DFT results

TiRuNiGa (P4mm), (110) surface plane, thickness t = 8.7 Å
functional: DFT (PBE)
N(E) within ~0.2 eV of E_F: 0.503 states/eV per atom

TiNbSi₄ (F222), (110) surface plane, thickness t = 4.2 Å
functional: r2SCAN+rVV10
N(E) within ~0.2 eV of E_F: 0.683 states/eV per atom